{"formula": "ordered W₀.₅Mo₀.₅S₂", "sg": "Pmma, No. 51", "case": "2D sheet, 3 ML", "xc": "LAK", "E_vac − E_CBM [eV]": 4.3}
{"formula": "ordered GeS₀.₅Se₀.₅", "sg": "Pmc2₁, No. 26", "case": "2D sheet, 3 ML", "xc": "rev-vdW-DF2", "remark": "doubtful", "E_vac − E_CBM [eV]": 3.7}
{"formula": "ordered Cd₀.₅Zn₀.₅Te (110)", "sg": "I-42d, No. 122", "case": "film 11.1 angstroms in thickness", "xc": "PW91", "E_vac − E_CBM [eV]": 3.7}
{"formula": "GaAl₂N₃ (11-20)", "sg": "P-3m1, No. 164", "case": "film 8.7 angstroms in thickness", "xc": "DFT (PBEsol)", "E_vac − E_CBM [eV]": 4.1}
{"formula": "GeBi2Te4", "sg": "R3m", "case": "sheet, 1 layer", "xc": "rSCAN", "remark": "doubtful", "E_vac − E_CBM [eV]": 4.2}
{"formula": "ordered Cd₀.₂Zn₀.₈Se (11-20)", "sg": "R3m, No. 160", "case": "film 6.1 angstroms in thickness", "xc": "DFT (PBE)", "E_vac − E_CBM [eV]": 3.6}
{"formula": "ferroelectric lithium metatantalate (11-20)", "sg": "R3c, No. 161", "case": "film 7.8 angstroms in thickness", "xc": "DFT (r2SCAN)", "E_vac − E_CBM [eV]": 3.9}
{"formula": "pyrite-type zinc diselenide (110)", "sg": "Pa-3, No. 205", "case": "film 8.8 angstroms in thickness", "xc": "HSE06@PBE", "E_vac − E_CBM [eV]": 3.9}
{"formula": "In2NP", "sg": "Pmc21", "case": "(110) surface, 16.6 Å film", "xc": "r²SCAN+D4", "E_vac − E_CBM [eV]": 4.8}
{"formula": "ordered InBr₀.₇₅Cl₀.₂₅", "case": "2D sheet", "xc": "HSE06@PBE", "E_vac − E_CBM [eV]": 2.4}
{"formula": "silver(I) nitrite", "sg": "Imm2, No. 44", "case": "2D sheet, 1L", "xc": "rev-vdW-DF2", "E_vac − E_CBM [eV]": 5.4}
{"formula": "ordered Sc₀.₅Al₀.₅N", "case": "slab cut parallel to the (11-20) plane, around 8 Å thick, {110} surface in the parent cubic setting, substitutional In on the outermost Al sites", "xc": "hybrid DFT (HSE06)", "E_vac − E_CBM [eV]": 3.0}